| Compound | Case | Theory | Remark | Result |
|---|---|---|---|---|
| decomposition of surface-bound C<sub>2</sub>H<sub>5</sub> to surface-bound CH<sub>3</sub> and CH<sub>2</sub> on silicon-terminated Mo<sub>3</sub>Si(110) | - | r2SCAN+rVV10//rev-vdW-DF2 | the same calculation in rev-vdW-DF2 missed its lab check | activation barrier from the adsorbed reactant 2.01 eV |
| SiO<sub>2</sub>(101) (α-cristobalite, single SiOH: 4.9 nm⁻²) | C atom (in C5H13OSi; bonded to H, O and 2 C) of the adsorbed product of the step O-SiMe2(NMe2)* + iPrOH → O-SiMe2(OiPr)* + HNMe2 (earlier: SiMe2(NMe2)2 binds at O-H and loses NMe2 as HNMe2), coverage 0.61 per nm² | r2SCAN ΔSCF on r2SCAN+rVV10 geometries | its lab check passed, but had no case like this; the product may have lower forms | core-level C 1s binding energy (from the vacuum level of the adsorbate-free surface, calibrated to one measured line) 292.61 eV |
| amorphous Al<sub>2</sub>O<sub>3</sub> with 7.2 OH/nm² | reaction [CHO2]* + MoO2Cl2 → Cl* + [CHO2]MoO2Cl* at a full inhibitor layer of HCOOH (bound by HCOOH + OH* → CHO2* + H2O; 4.5 per nm²), less one molecule per cell,, 1.11 nm² cell, gas at 10 Pa | transition-state theory on ωB97M-V//r2SCAN+rVV10 | not checked against measurements; one patch of a glass that a learned potential made; other bonds change too; the product can fall back, so it assumes a further step that takes 1 s; the slab has a lower form; with estimated vibrations | log10 of the net rate per site in s⁻¹, ignoring competing reactions (250 °C) -8.1; log10 of the net rate per site in s⁻¹, ignoring competing reactions (400 °C) -9.3; log10 of the net rate per site in s⁻¹, ignoring competing reactions (550 °C) -10.0 |
| wurtzite GaN with 16.7% Sc on the cation sublattice, the Sc atoms filling neighboring basal planes in turn | stress-free, Ga40Sc8N48 cell, single domain | DFT (PBEsol) | not checked against measurements | elastic constant C11 306 GPa; elastic constant C12 123 GPa; elastic constant C13 105 GPa; elastic constant C33 320 GPa; elastic constant C44 69 GPa |
| one Pb atom on free-standing monolayer 1T-ZrS2 with two S vacancies, one in each face and as close as they can be | at the transition state for passing through | r2SCAN+rVV10 | - | distance from the sheet's mid-plane 0.00 Å; Bader charge of Pb -0.46 e; shortest Pb-Zr distance 2.72 Å; deformation energy of the sheet 1.62 eV |
| H-covered Si<sub>0.5</sub>Ge<sub>0.5</sub>(100) surface (2×1, 1 H on each dimer atom) | etch step (*Si)SiH3 + H(g) → *Si• + SiH4(g) (H• breaking the last Si-Si back bond; once the site has reacted with 2 H2), at a site with one Si that starts bonded to H at 1.48, H at 1.49, H at 1.49 and Si at 2.35 Å, whose 2.35 Å bond breaks, 1.22 nm² cell | RPBE//r2SCAN+rVV10 | not checked against measurements; may include the relief of strain in an etched pit; one random arrangement of the alloy | reaction energy (from the separated reactants to the separated products) -1.86 eV; reaction energy (from the separated reactants to the adsorbed products, before desorption) -1.69 eV; desorption energy of the gaseous product -0.17 eV |
| ion-pair production in the gas phase (e + Ru(OH)<sub>2</sub> → Ru(OH)⁺ + OH⁻ + e) | - | ωB97M-V//ωB97X-D3(BJ) | not checked against measurements | thermochemical threshold energy at 0 K 9.85 eV |
| gas-phase dissociative electron attachment e⁻ + InF3(SMe2) → InF2(SMe2) + F⁻ | - | B2GP-PLYP-D3(BJ)//ωB97X-D3(BJ) | not checked against measurements | thermochemical threshold energy at 0 K 1.33 eV |
| monoclinic β-Ga<sub>2</sub>O<sub>3</sub> (C2/m) with 1.67% of the O atoms replaced by F (9.5×10²⁰ cm⁻³) | periodic array of neutral dopants, site beside 3 Ga (1 of them tetrahedral), at the undoped r2SCAN lattice, site symmetry m, no spin-orbit coupling | TASK on r2SCAN geometries | the same calculation in HSE06 missed its lab check; another form is close in energy, and other methods may prefer it | theoretical change in the band gap (undoped host with as many electrons in jellium) -0.034 eV; rise of the absorption edge (undoped host with as many electrons in jellium) 0.953 eV; optical effective mass (undoped host with as many electrons in jellium) 0.437 m_e; unscreened plasma energy (undoped host with as many electrons in jellium) 1.73 eV |
| (2×2)-O/Ru(0001) with 1/4 ML of O at hcp sites | reaction MoO2Cl2 → MoOCl2* + O*, 1.01 nm² cell | r2SCAN+rVV10 | this method missed its lab check on barriers; a higher saddle may lie on the way | activation barrier (from the adsorbed state) 0.64 eV; transition-state energy (relative to the separated reactants) -1.86 eV |
| cleavage of the Ti–O bond by aqueous F⁻ in the Ti(OH)<sub>2</sub>F-OTi(OH)<sub>3</sub> cluster model of TiO<sub>2</sub> | 3 further explicit waters, etchant at 1 mol/L, a path on which the metal first binds the new group | LC-ωPBE-D3(BJ)/SMD//B3LYP-D4 | this method missed its lab check; the metal has fewer neighbors than in many solids, so may react far more easily than its film; the metal may hold too few waters; ωB97M-V's barriers on metals are below measured ones; forms with a further bridge, which can be much lower, were left out | Gibbs energy barrier at 25 °C (largest rise from the reactants or any minimum reached first) 44.3 kJ/mol; log10 of the Eyring rate per bond in s⁻¹ (25 °C, 1 mol/L of etchant) 5.0 |
| tetragonal (P42/nmc) Hf0.5Zr0.5O2 with Ga on 12.5% of the cation sites and Ta on 12.5% of the cation sites | stress-free, one quasi-random Hf12Zr12Ga4Ta4O64 cell | r2SCAN+rVV10 | the tetragonal cell is distorted, and is tetragonal only on average; the cell is held, and may deform if free | mean Born effective charge of Ga 3.46 e; mean Born effective charge of Hf 5.27 e; mean Born effective charge of Zr 5.34 e; mean Born effective charge of Ta 6.25 e; mean Born effective charge of O -2.60 e |
| two H trapped at one O vacancy in amorphous In–Ga–Zn–O with an In:Ga:Zn cation ratio of 1:4:1 | mean over sites | DFT (r2SCAN) | a learned potential made the glass; not checked against measurements | lowest single-hop barrier (charge 0, H moves among the metals) 0.88 eV; lowest single-hop barrier (charge 0, from two H on metals to one H on metal and a hydroxyl) 1.06 eV; lowest single-hop barrier (charge 0, from two H on metals to H2) 1.36 eV |
| bare Mo(110) slab | H2 adsorbed on a full inhibitor layer of benzenethiol (bound by PhSH → C6H5* + S* + ½ H2; 2.0 per nm²), 1.54 nm² cell | RPBE//r2SCAN+rVV10 | r2SCAN+rVV10 missed its lab check on layers' densities and losses | molecular adsorption energy (negative if bound) 0.05 eV |
| amorphous In-Ga oxide (In:Ga = 1:2) | Ga atom (bonded to 4 O at 1.83 to 1.96 Å) (the lower in coupling of 2 such), defect-free, quenched sample 2 | DFT (r2SCAN) | such values missed their lab check; a learned potential made the glass | quadrupole coupling C_Q of ⁷¹Ga 20.4 MHz; field-gradient asymmetry η 0.53 |
| InGaZnO<sub>4</sub> (amorphous) | Ga atom (bonded to 4 O; 3.71 Å from the defect) at an O vacancy (charge +2; the missing O was bonded to 1 In, 1 Ga and 1 Zn; nearest metals Ga at 2.1 Å, Zn at 2.1 Å, In at 2.5 Å, Ga at 3.0 Å and Zn at 3.4 Å) | LAK on r2SCAN geometries | such values missed their lab check; a learned potential made the glass | quadrupole coupling C_Q of ⁷¹Ga 17.5 MHz |